P42/nmc-phase HfO2 whose cation sites are 6.25% Sr and whose O sites are 3.12% vacant, the vacancies compensating the dopant, coherent with the (001) plane of the polar phase at 0% biaxial strain, in its own most stable orientation, one SQS supercell (Hf30Sr2O62) by r2SCAN+rVV10 (remark: this method missed its lab check; the tetragonal cell is distorted, and is tetragonal only on average) -> relative energy with respect to the ferroelectric Pca2_1 film 1.5 meV per formula unit
Mg-doped m-Hf0.5Zr0.5O2 (P21/c), 6.25 cat% Mg, with 3.12% compensating O vacancies, coherent with the (001) plane of the polar phase at -2% biaxial strain, in its own most stable orientation, one SQS supercell (Hf15Zr15Mg2O62) by HSE06 on r2SCAN+rVV10 geometries (remark: not checked against measurements) -> relative energy with respect to the ferroelectric Pca2_1 film -52.3 meV per formula unit
Lu-doped m-ZrO2 (P21/c), 6.25 cat% Lu, with 1.56% compensating O vacancies, coherent with the (001) plane of the polar phase at 0% biaxial strain, in its own most stable orientation, one SQS supercell (Zr30Lu2O63) by LDA (remark: not checked against measurements) -> relative energy with respect to the ferroelectric Pca2_1 film -29.6 meV per formula unit
HfO2 + 12.5 at.% Al (cation basis), orthorhombic Pbca, antipolar, with 3.12% of O sites empty to balance the dopant charge, coherent with the (001) plane of the polar phase at +2% biaxial strain, in its own most stable orientation, one SQS supercell (Hf28Al4O62) by r2SCAN+rVV10 (remark: not checked against measurements; a more distorted form of the stress-free polar phase is lower) -> relative energy with respect to the ferroelectric Pca2_1 film 21.2 meV per formula unit
tetragonal (P42/nmc) ZrO2, clamped to the polar phase's (011) plane at 0% biaxial strain, in its own lowest orientation by LDA (remark: the same calculation in r2SCAN+rVV10 missed its lab check) -> relative energy with respect to the ferroelectric Pca2_1 film 22.7 meV per formula unit
P42/nmc-phase Hf0.5Zr0.5O2 whose cation sites are 12.5% Y and whose O sites are 3.12% vacant, the vacancies compensating the dopant, coherent with the (111) plane of the polar phase at 0% biaxial strain, in its own most stable orientation, one SQS supercell (Hf14Zr14Y4O62) by LDA (remark: the same calculation in r2SCAN+rVV10 missed its lab check; the tetragonal cell is distorted, and is tetragonal only on average) -> relative energy with respect to the ferroelectric Pca2_1 film -32.0 meV per formula unit
Sc-doped polar orthorhombic HfO2 (Pca2₁) with Sc on 12.5% of cation sites and charge-compensating vacancies on 3.12% of O sites, coherent with the (001) plane of the polar phase at +2% biaxial strain, in its own most stable orientation, one SQS supercell (Hf28Sc4O62) by HSE06 on r2SCAN+rVV10 geometries (remark: not checked against measurements) -> relative energy with respect to the ferroelectric Pca2_1 film -9.4 meV per formula unit
Hf0.5Zr0.5O2 (polar orthorhombic, No. 29) doped with Y and Ta on 6.25% and 6.25% of the cation sites respectively, coherent with the (001) plane of the polar phase at +2% biaxial strain, in its own most stable orientation, one SQS supercell (Hf14Zr14Y2Ta2O64) by LDA (remark: not checked against measurements) -> relative energy with respect to the ferroelectric Pca2_1 film -10.2 meV per formula unit